Calculated properties

## oxygen interstitial (O_i) in the vicinity of the monolayer MoS2/a-HfO2 interface, 0.1 Å into the monolayer MoS2 from interface 2, bonded to 3 Hf at charge +2, bonded to 3 Hf at charge -2
HSE06+D3(BJ) results
remark: one site in one model; shallow levels aren't counted; includes a wider rearrangement of the stack; the defect moves or rebonds away from this site; a charge that is stable in HSE06 wasn't tried in r2SCAN; its depth differs with its charge
stable defect charge at E_F = E_V of 1L-MoS2: 2 e
equilibrium charge state (E_F at the 1L-MoS2 CBM): -2 e